DFT results

(OH + H)/Si₀.₅Ge₀.₅(100) (Si–OH and Ge–H on each dimer, alternate sides of the row), surface Ge atom (bonded to H and 2 Ge, and to C of the adsorbate; 1.5 Å below the adsorbate-free surface's top heavy atom) beside reacted hexafluorobutadiene (inserted into a surface Ge-Si bond), coverage 0.82 per nm² | HSE06 ΔSCF on r²SCAN+rVV10 geometries (remark: its lab check passed, but had no case like this; one random arrangement of the alloy; a 3p hole stands in for the 3d one; other products may be lower) | core-level Ge 3d5/2 binding energy (from the vacuum level of the adsorbate-free surface, calibrated to one measured line): 34.06 eV | core-level Ge 3d5/2 binding-energy shift (relative to the substrate's own line): 0.64 eV